Co3Si (P63/mmc), Ru substituting for Si, 1 in 6 | GGA-PBEsol | substitutional energy: 1.92 eV
triclinic ordered Cd$_{0.5}$Zn$_{0.5}$S$_{0.8}$Te$_{0.2}$ (P1, #1), indium-for-cadmium substitution (site 5 of 5), substituted fraction x = 1/10 | HSE | substitutional energy: 1.32 eV
hexagonal Ti$_3$Nb$_2$Ge$_3$ (P6$_3$/mcm, #193), vanadium-for-titanium substitution, substituted fraction x = 1/12 | r²SCAN | substitutional energy: 0.90 eV
Ti5Si4 (P41212), Hf substituting for Ti (14-fold site), 1 in 20 | PET-MAD-S 1.6 (machine-learned potential) | substitutional energy: 0.48 eV
monazite-type LaVO$_4$, tantalum-for-vanadium substitution, substituted fraction x = 1/4 | SCAN+rVV10 (remark: doubtful: it includes the strain energy of another functional's geometry) | substitutional energy: -0.54 eV
tetragonal PtPd$_5$As (P4/mmm, #123), gallium-for-arsenic substitution, substituted fraction x = 1/4 | r2SCAN+SOC (remark: doubtful: it includes the strain energy of another functional's geometry) | substitutional energy: -0.31 eV
312 MAX phase Hf$_3$C$_2$Sn, aluminum-for-tin substitution, substituted fraction x = 1/6 | GGA-PBEsol (remark: doubtful) | substitutional energy: 0.30 eV
Co2AlGe (P4/mmm), Si substituting for Ge, 1 in 8 | OFR2 (remark: doubtful: it includes the strain energy of another functional's geometry) | substitutional energy: -0.85 eV